SOGGA run on Pt₃HfSe₈ (P3̄m1, #164), neutral vacant Pt site (Va_Pt) (site 2 of 2), 36-atom cell, from the pure elements (remark: doubtful: it includes the strain energy of another functional's geometry) finished: energy of formation = 2.83 eV